Al2Cu2SeTe3 in C2 by PBEsol => E_form -0.36 eV atom⁻¹
Cd2Zn2S3Se in Cmm2, +1.2% uniaxial strain along [010] by r²SCAN => strain-induced change in total energy 0.680 meV/atom, uniaxial normal stress (compression negative) 0.782 GPa
C6Y in R-3m by r²SCAN => E_form -0.13 eV atom⁻¹
C2SiW in R3m by r²SCAN => E_form 0.24 eV atom⁻¹
Cd3Pt2 in P-3m1 by HSE06 => E_form -0.37 eV atom⁻¹
GeSi4Sn in Cm by LDA => direction-averaged hole mass m_h (harmonic mean) 0.173 mₑ
TiAg2 in Cmmm by PBEsol => E_form 0.12 eV atom⁻¹
MgPb3Se2Te2 in R3m, under biaxial strain of -1% in the (10-10) plane by PBEsol => mean atomic volume 28.6 Å³ per atom
AlI4Y in C2/m by r2SCAN+rVV10 => calculated smallest direct gap 0.645 eV
C4Si3Zr in Amm2 by PET-OMAD-S (machine-learned potential) => Voigt–Reuss–Hill shear modulus 83.17 GPa, Hill Young's modulus E_H 216.3 GPa, Poisson's ratio ν_H in the Hill approximation 0.300, longitudinal sound speed in the polycrystalline material 8.608 km/s, polycrystalline transverse sound velocity 4.600 km/s, Debye temperature from elastic wave velocities 671.9 K
BaSiP2O8 in C2/m, -3% uniaxial strain along [010] by B3LYP => calculated smallest direct gap 7.694 eV
Ag2Br3Cl2Cs3 in I4/mmm, +2% strain applied along the [110] axis by PBEsol => strain-induced change in total energy 1.421 meV/atom, uniaxial normal stress (compression negative) 0.623 GPa
BaAgAuGa2 in Imm2 by vdW-DF2 => mean atomic volume 27.1 Å³ per atom
Ga2InP2Sb in Imm2, -0.75% strain applied along the [010] axis by PET-OMAD-S (machine-learned potential) (remark: without LO-TO splitting) => highest optical phonon frequency at Γ 330 cm⁻¹
InMgScY in F-43m by PBEsol => mean atomic volume 23.6 Å³ per atom
CsPRb2 in Fm-3m by LDA => direction-averaged hole mass m_h (harmonic mean) 0.804 mₑ